DFT results

formula & symmetry & system & method & remark & overall reaction energy per atom removed [eV] \\
\hline
bulk solid NiCl$_2$ & R-3m & etch reaction NiCl2(s) + 2 HNMe2(g) → Ni(NMe2)2(g) + 2 HCl(g) & rev-vdW-DF2//r2SCAN+rVV10 & only r2SCAN+rVV10 has a lab check's verdict; its electronic state is in doubt & 3.05 \\
fluorinated α-Al$_2$O$_3$(0001) with 10.2×10¹⁴ F/cm² & - & reaction Al* + 3 F* + H2(g) → Al vacancy + AlHF2(g) + HF(g) at a top Al atom (originally bonded to 3 F and 3 O), after surface restructuring, in a cell of 1.37 nm² & ωB97M-V//r2SCAN+rVV10 & r2SCAN+rVV10 missed its lab check on which materials etch; the starting site has a lower form; the surface has many rebuilt forms, and lower ones may exist & 6.09 \\
five-coordinate site of α-AlF$_3$(01-12) & - & reaction Al* + 3 F* + 2 Hhfac(g) → Al vacancy + AlF(hfac)2(g) + 2 HF(g) at a top Al atom (originally bonded to 5 F), 1.92 nm² supercell & rev-vdW-DF2//r2SCAN+rVV10 & r2SCAN+rVV10 missed its lab check on which materials etch & 3.93 \\
5-fold site on the ScF$_3$(100) surface & - & reaction Sc* + 3 F* + CO(g) → Sc vacancy + ScF3(CO)(g) at a top Sc atom (originally bonded to 5 F), 1.62 nm² supercell & ωB97M-V//r2SCAN+rVV10 & not checked against measurements; the vacancy's form may be peculiar to r2SCAN+rVV10 & 4.89 \\
HfF$_4$ (amorphous) & - & reaction Hf* + 4 F* + 2 PMe3(g) → Hf vacancy + HfF4(PMe3)2(g) at a top Hf atom (originally bonded to 6 F), 1.39 nm² supercell & RPBE//r2SCAN+rVV10 & not checked against measurements; one site of one small amorphous model & -0.05 \\
GaF$_3$ (amorphous) & - & reaction Ga* + 3 F* + 2 SiCl4(g) → Ga vacancy + GaFCl2(g) + 2 SiFCl3(g) at a top Ga atom (originally bonded to 5 F), 1.39 nm² supercell & HSE06-D3(BJ)//r2SCAN+rVV10 & r2SCAN+rVV10 missed its lab check on which materials etch; one site of one small amorphous model & 0.99 \\
fluorinated (10-10) facet of wurtzite-phase ZnO carrying 11.9 F per square nanometre & - & reaction Zn* + 2 F* + CH3COOH(g) → Zn vacancy + ZnF(CH3COO)(g) + HF(g) at a top Zn atom (originally bonded to 4 F and 1 O), 1.34 nm² supercell & r2SCAN+rVV10 & this method missed its lab check on which materials etch; the surface is metastable, as it has a lower form & 2.55 \\
amorphous ZrF4 & - & reaction Zr* + 4 F* + 2 Sn(acac)2(g) → Zr vacancy + ZrF2(acac)2(g) + 2 SnF(acac)(g) at a top Zr atom (originally bonded to 6 F), 1.39 nm² cell & r2SCAN+rVV10 & this method missed its lab check on which materials etch; one site of one small amorphous model & 2.08 \\
chlorinated m-HfO$_2$(-111) with 9.2 Cl/nm² & - & reaction Hf* + 4 Cl* + CO(g) → Hf vacancy + HfCl4(CO)(g) at a top Hf atom (originally bonded to 4 O and 3 Cl), 1.31 nm² supercell & HSE06-D3(BJ)//r2SCAN+rVV10 & not checked against measurements; includes the strain of a crowded layer; may include a rearrangement of the surface & 1.58 \\
(110)-oriented ZnF$_2$ surface & - & reaction Zn* + 2 F* + Zn(C2H5)2(g) → Zn vacancy + 2 ZnF(C2H5)(g) at a top Zn atom (originally bonded to 5 F), 1.65 nm² supercell & RPBE//r2SCAN+rVV10 & r2SCAN+rVV10 missed its lab check on which materials etch & 1.22 \\
(100)-oriented LiF surface & - & reaction Li* + F* + pyridine(g) → Li vacancy + LiF(py)(g) (py = pyridine) at a top Li atom (originally bonded to 5 F), 1.18 nm² supercell & r2SCAN+rVV10 & not checked against measurements & 3.21 \\
(01-12)-oriented InF$_3$ surface & - & reaction In* + 3 F* + H2(g) → In vacancy + InHF2(g) + HF(g) at a top In atom (originally bonded to 6 F), 1.17 nm² supercell & rev-vdW-DF2//r2SCAN+rVV10 & r2SCAN+rVV10 missed its lab check on which materials etch & 4.33 \\
fluorinated monoclinic ZrO2(-111), with 18.0 F per nm² & - & reaction Zr* + 4 F* + 2 Si(CH3)3(OCH3)(g) → Zr vacancy + ZrF2(OCH3)2(g) + 2 SiF(CH3)3(g) at a top Zr atom (originally bonded to already come out onto the surface, 6.4 Å from its site, and has 6 F), in a rebuilt form of the surface, 1.33 nm² cell & r2SCAN+rVV10 & this method missed its lab check on which materials etch; the surface has many rebuilt forms, and lower ones may exist; the surface is metastable, as it has a lower form & 2.27 \\
fluorinated (010)-oriented beta-phase Ga$_2$O$_3$, fluorine areal density 11.6×10¹⁴ cm⁻² & - & reaction Ga* + 3 F* + 2 Si(CH3)3(OCH3)(g) → Ga vacancy + GaF(OCH3)2(g) + 2 SiF(CH3)3(g) at a top Ga atom (originally bonded to 3 F and 2 O), 1.37 nm² supercell & HSE06-D3(BJ)//r2SCAN+rVV10 & r2SCAN+rVV10 missed its lab check on which materials etch; the surface is metastable, as it has a lower form & 3.79 \\
(10-10)-oriented LaCl$_3$ surface & - & reaction La* + 3 Cl* + 2 CO(g) → La vacancy + LaCl3(CO)2(g) at a top La atom (originally bonded to 8 Cl), 1.96 nm² supercell & HSE06-D3(BJ)//r2SCAN+rVV10 & not checked against measurements & 4.18 \\
(10-14)-oriented MgCl$_2$ surface & - & reaction Mg* + 2 Cl* + CH3OH(g) → Mg vacancy + MgCl(OCH3)(g) + HCl(g) at a top Mg atom (originally bonded to 5 Cl), 1.56 nm² supercell & r2SCAN+rVV10 & this method missed its lab check on which materials etch & 4.24 \\
fluorinated bixbyite In2O3(111), with 3.4 F per nm² & - & reaction In* + 3 F* + SiI4(g) → In vacancy + InF2I(g) + SiFI3(g) at a top In atom (originally bonded to 3 O and 3 F), 1.78 nm² cell & ωB97M-V//r2SCAN+rVV10 & r2SCAN+rVV10 missed its lab check on which materials etch & 5.04 \\
bulk solid ZnCl$_2$ & Pna21 & etch reaction ZnCl2(s) + HCOOH(g) → ZnCl(HCOO)(g) + HCl(g) & ωB97M-V//r2SCAN+rVV10 & only r2SCAN+rVV10 has a lab check's verdict & 2.03 \\
CaF2(111) & - & reaction Ca* + 2 F* + 2 Hhfac(g) → Ca vacancy + Ca(hfac)2(g) + 2 HF(g) at a top Ca atom (originally bonded to 7 F), 1.52 nm² cell & RPBE//r2SCAN+rVV10 & r2SCAN+rVV10 missed its lab check on which materials etch & 3.40 \\
(001)-oriented SnF$_4$ surface & - & reaction Sn* + 4 F* + 3 CH4(g) → Sn vacancy + SnF(CH3)3(g) + 3 HF(g) at a top Sn atom (originally bonded to 6 F), 1.65 nm² supercell & r2SCAN+rVV10 & this method missed its lab check on which materials etch & 6.72 \\
MgF2(110) & - & reaction Mg* + 2 F* + SiI4(g) → Mg vacancy + MgFI(g) + SiFI3(g) at a top Mg atom (originally bonded to 5 F), 1.58 nm² cell & RPBE//r2SCAN+rVV10 & r2SCAN+rVV10 missed its lab check on which materials etch & 3.64 \\
HfF$_4$(100) plus one HfF$_4$ unit & - & reaction Hf* + 4 F* + 3 Sn(acac)2(g) → HfF(acac)3(g) + 3 SnF(acac)(g) at the added Hf atom (originally bonded to 6 F), 1.52 nm² supercell & HSE06-D3(BJ)//r2SCAN+rVV10 & r2SCAN+rVV10 missed its lab check on which materials etch & 0.76 \\
amorphous HfOF2 & - & reaction Hf* + 4 F* + Al(CH3)3(g) → Hf vacancy + HfF3(CH3)(g) + AlF(CH3)2(g) at a top Hf atom (originally bonded to 6 F), 1.39 nm² cell & rev-vdW-DF2//r2SCAN+rVV10 & r2SCAN+rVV10 missed its lab check on which materials etch; one site of one small amorphous model & 2.36 \\